DFT results

DFT (r2SCAN) run on tetragonal CoHf5Ir4 (P4/mmm, #123) (remark: not the ground state) finished: net magnetization = 0.17 μB per atom
DFT-LDA run on triclinic C14H22CuN4 (P-1, #2), under an applied pressure of 1 GPa finished: net magnetization = 0.02 μB per atom
DFT (r2SCAN) run on L12 Al3Pu, biaxial ε∥ = +1.5%, (001) plane finished: net magnetization = 0.00 μB per atom
DFT (PBEsol) run on rhombohedral Ni3Pd3Pt2 (R3m, #160), collinear AFM, moments changing sign from one (11-20) plane to the next finished: net magnetization = 0.00 μB per atom